Simulation summary

## the C54 TiSi2(001) / 6.8 O atoms per nm² / C54 TiSi2(001) junction, listed from the bottom up, close-packed rows parallel, with a the shortest axis and c the longest
PBEsol + Landauer transport results
remark: the same calculation in r2SCAN missed its lab check on sharp joins of pure metals; an idealized interface; a lower structure may exist
areal resistance: 3.61 fΩ m²
average reflection probability R: 66.0 %
Landauer conductance per unit area: 0.1829 ×10¹⁵ S/m²

## Σ11 (995)/(-3 -3 13)[1-10] asymmetric tilt grain boundary in fcc Ir
PBEsol+SOC + Landauer transport results
remark: the same calculation in r2SCAN missed its lab check
areal resistance: 0.568 fΩ m²
average reflection probability R for electrons incident from the (995) grain: 50.9 %
average reflection probability R for electrons incident from the (-3 -3 13) grain: 53.0 %
Landauer conductance per unit area: 0.9137 ×10¹⁵ S/m²